Calculated properties

HSE06 hybrid DFT predicts that trigonal ScAgSrF6 (P-31c) has a computed band gap of 5.25 eV. HSE06 hybrid DFT gives hexagonal Rh2Ba (P63/mmc) a computed band gap of 0.00 eV. Measurements on Rh2Ba (C15, Fd-3m) find a band gap of 0 eV (a metal, no gap). r2SCAN meta-GGA predicts that monoclinic Au6AgZr (C2/m) has a computed band gap of 0.00 eV. HSE06 hybrid DFT predicts that hexagonal UNdH2Br4 (P-6m2) (remark: 4f levels left out) has a computed band gap of 2.22 eV. r2SCAN meta-GGA predicts that orthorhombic SnZr3O (Cmcm) has a computed band gap of 0.00 eV. HSE06 hybrid DFT predicts that monoclinic TcC4H6S4 (C2/m) has a computed band gap of 2.34 eV. HSE06 hybrid DFT predicts that monoclinic W2AgLaO8 (C2/m) has a computed band gap of 4.47 eV. HSE06 hybrid DFT predicts that tetragonal ordered SrNi2Sb1.5As0.5 (P-4m2) has a computed band gap of 0.00 eV. HSE06 hybrid DFT predicts that trigonal RbHoS2O8 (P-3) (remark: 4f levels left out) has a computed band gap of 7.64 eV. HSE06 hybrid DFT predicts that rhombohedral PaCrHg2O6 (R-3) has a computed band gap of 2.25 eV. HSE06 hybrid DFT predicts that FrRbI2 (R-3m) has a computed band gap of 4.69 eV. r2SCAN meta-GGA predicts that tetragonal RhNiYB2C (I-4m2) has a computed band gap of 0.00 eV. HSE06 hybrid DFT predicts that monoclinic HfPd2F8 (C2/m) has a computed band gap of 3.97 eV. r2SCAN meta-GGA gives monoclinic Al5Fe6Ti (C2/m) a computed band gap of 0.00 eV. HSE06 hybrid DFT predicts that Fr3CoF6 (P-1) has a computed band gap of 4.22 eV. HSE06 hybrid DFT gives LaTiO3 (R-3c) a computed band gap of 1.91 eV. Experimentally, LaTiO3 (phase not stated) has a band gap of 0.2 eV (antiferromagnetic insulating state, below 125 K). r2SCAN meta-GGA gives rhombohedral InNb2C (R-3m) a computed band gap of 0.00 eV. As measured, InNb2C (P63/mmc) has a band gap of 0 eV (a metal, no gap). HSE06 hybrid DFT gives triclinic Mn2FeV3P6O24 (P1) a computed band gap of 1.82 eV. r2SCAN+rVV10 gives Sr2GeAsP (P21/m) a computed band gap of 0.00 eV. HSE06 hybrid DFT predicts that triclinic VO2 (P1) has a computed band gap of 1.82 eV. Experimentally, VO2 (P21/c) has a band gap of 0.6 eV. r2SCAN meta-GGA gives AgAu2Zn3 (Cmmm) a computed band gap of 0.00 eV. r2SCAN+U gives La4FeGa3O12 (P-1) a computed band gap of 2.73 eV. HSE06 hybrid DFT predicts that triclinic FeAg3F8 (P1) has a computed band gap of 0.90 eV. r2SCAN meta-GGA predicts that monoclinic Li4P2O7 (P21/c) has a computed band gap of 6.54 eV.